Formula; Space group; System; Functional; Remark; Result
Ba2GaSn6; Fm-3m; -; optB88-vdW; -; mean density of states in a window of roughly ±0.4 eV centred on E_F 0.500 states/eV per atom
alpha-SnO; P4/nmm; Te substituting for Sn, 1 in 16; HSE06; -; mean density of states in a window of roughly ±0.4 eV centred on E_F 0.026 states/eV per atom
Al7Zn4Y3; No. 2; neutral yttrium antisite on the aluminum site (next to 5 Al, 2 Y and 3 Zn), 28-site supercell; LDA; -; mean density of states in a window of roughly ±0.4 eV centred on E_F 0.404 states/eV per atom
Ni7RhYMg3; No. 160; -; PBEsol; -; mean density of states in a window of roughly ±0.4 eV centred on E_F 0.911 states/eV per atom
Ti4GaC2As; P-6m2; Nb substituting for Ti (site 2 of 2), 1 in 16; r²SCAN; -; mean density of states in a window of roughly ±0.4 eV centred on E_F 0.455 states/eV per atom
Ni2PtFe; No. 139; neutral platinum antisite on the nickel site (site 2 of 2), 48-site supercell; PBEsol; -; "mean density of states in a window of roughly ±0.4 eV centred on E_F 0.914 states/eV per atom; near-E_F spin polarization -49.39 %; total spin moment m_s of the cell 56.22 μB; largest on-site spin moment 3.040 μB"
CrCoAl5; P4/mmm; neutral Cr-on-Co antisite, 28-atom cell; MVS; -; "mean density of states in a window of roughly ±0.4 eV centred on E_F 0.398 states/eV per atom; near-E_F spin polarization -4.36 %; total spin moment m_s of the cell 15.35 μB; largest on-site spin moment 3.391 μB"
Sn4NbS6Se4; No. 156; bismuth incorporated on the selenium sublattice (site 3 of 4), 1/12 substitution; HISS; doubtful: the cells may differ in a second way, such as a distortion that only some of them made, so their differences needn't come from the stated change; mean density of states in a window of roughly ±0.4 eV centred on E_F 0.097 states/eV per atom